Simulation summary

Formula; Case; Functional; Remark; net Co growth per cycle at 400 °C [atoms/nm²]; net Si growth per cycle at 400 °C [atoms/nm²]
thermal ALD of CoSi2 on Si-terminated CoSi2(111) from Co(EtCp)2, then Si2H6; doses: 10 Pa for 2 s then 100 Pa for 10 s, with 5 s purges; a mean-field microkinetic model on r2SCAN+rVV10//rev-vdW-DF2 (worse than guessing on published processes); "this model missed its lab check; growth from the precursor alone may be false; the model has no sink for the precursor's carbon, so any that stays limits growth; no growth of CoSi2, with solid C favoured; that may be false, as this functional puts deposition too far uphill"; 0.00; 0.00